Simulation summary

r²SCAN ΔSCF run on BN [F-43m], C on N's site next to interstitial H, charge 0, atom: N with 4 B at 1.55 to 1.58 Å, 1.9 Å from the defect (remark: such values missed their lab check) finished: N 1s core-level shift relative to the perfect crystal = 0.07 eV, initial-state contribution to the N 1s core-level shift relative to the perfect crystal = 0.15 eV, screening contribution to the N 1s binding-energy shift with respect to the pristine crystal = -0.08 eV
PBEsol on r²SCAN+rVV10 geometries run on unsupported 8-cation-layer (011) slab cleaved from ferroelectric o-HfO2 (Pca21), c-axis polarization, 3 H2O added to each side of the slab, in-plane cell area 37 Å² (remark: not checked against measurements; sensitive to the arrangement of H) finished: difference in vacuum energy level, positively poled face minus negatively poled face = -2.26 eV
LAK on r²SCAN geometries run on low-density a-InGaZnO4 (ρ = 5.53 g/cm³), In atom (bonded to 5 O; 2.52 Å from the defect) at interstitial H (charge -1; as a hydroxyl; nearest metals In at 2.5 Å, In at 2.7 Å, Ga at 2.9 Å, In at 3.0 Å and Ga at 3.0 Å) (remark: such values missed their lab check, which had only other elements; a learned potential made the glass; it may ionize in a larger cell; metals trap two of the electrons, and in HSE06 such forms are almost never as stable as charge +1; the sign means little, as η is near 1) finished: ¹¹⁵In nuclear quadrupole coupling constant (C_Q) = -216 MHz
ωB97M-V/SMD//B3LYP-D4 run on Si–H bond-breaking reaction of Si(OH)3-H with water in the aqueous phase, pure water, 3 explicit water molecules added, via the associative pathway (remark: this method missed its lab check) finished: complexation free energy at 25 °C (reactant complex minus separated reactants) = 10.2 kJ/mol, free energy of activation from the separated reactants to the first transition state at 25 °C (Si–O bond formation with 2 hydrogen transfers) = 89.8 kJ/mol, Gibbs free energy of the intermediate (adduct) relative to the separated reactants at 25 °C = 88.4 kJ/mol, G_rel of the second TS (Si–H bond rupture with H transfer, 25 °C, zero at the isolated reactants) = 105.9 kJ/mol, relative Gibbs energy of the post-reaction complex (25 °C, separated reactants as zero) = -71.5 kJ/mol